## Mg₃Y₂Au₄ (101̄0) [P3̄m1], 8.2 Å film
r2SCAN meta-GGA results
average nearest-neighbour interatomic distance: 2.793 Å
extent of the slab's atomic coordinates along the surface normal: 6.177 Å
min. internuclear distance: 2.720 Å

## CsTlTeSe₂ (010) [C2/m], 8.1 Å film
r2SCAN meta-GGA results
average nearest-neighbour interatomic distance: 2.968 Å
extent of the slab's atomic coordinates along the surface normal: 5.559 Å
min. internuclear distance: 2.621 Å